Simulation summary

Formula & System & Functional & Remark & Mean energy of the Y d level in the conduction band (above the valence band edge) [eV] & Bottom of the Y d level in the conduction band (above the valence band edge) [eV] & Top of the Y d level in the conduction band (above the valence band edge) [eV] & Filling of the Y d level in the conduction band [%] & Share on Y of the Y d level in the conduction band [%] \\
\hline
InP (F-43m) with 6.25% of the In atoms replaced by Y (1.2×10²¹ cm⁻³) & periodic array of neutral dopants, at the undoped r2SCAN+rVV10 lattice, no spin-orbit coupling & r2SCAN meta-GGA & not checked against measurements & 2.59 & 2.25 & 3.06 & 0.0 & 35 \\